## L10 VIr
MACE-MPA-0 (machine-learned potential) results
bulk elastic modulus: 262 GPa

## YOI [R-3m]
r²SCAN+D3(BJ) results
bulk elastic modulus: 38 GPa

## BaHfSe3 [I4/mcm]
PET-MAD-S 1.6 (machine-learned potential) results
bulk elastic modulus: 64 GPa

## HgZn3S2Se2 [R3m]
Stillinger-Weber (force field) results
bulk elastic modulus: 74 GPa

## hexagonal ZnTiO3
DFT (PBEsol) results
bulk elastic modulus: 191 GPa

## Zr6CrAs2 [P-62m]
SevenNet-0 (machine-learned potential) results
bulk elastic modulus: 118 GPa

## MnPbSb2O8 [Cmmm], in the unit cell of MnSnSb2O8
DFT (r2SCAN) results
bulk elastic modulus: 207 GPa

## Mg2BeCd3S6 [P3m1]
DFT (PBEsol) results
bulk elastic modulus: 63 GPa

## FeMnNi3 [Imm2]
PET-OMat-S (machine-learned potential) results
bulk elastic modulus: 143 GPa

## NbRuCoGa [F-43m], in the unit cell of NbRuCoAl
PET-OMat-S (machine-learned potential) results
bulk elastic modulus: 202 GPa

## LiPtSn [F-43m]
hybrid DFT (HSE06) results
bulk elastic modulus: 87 GPa

## BaSbO3 [C2/m]
SevenNet-l3i5 (machine-learned potential) results
bulk elastic modulus: 117 GPa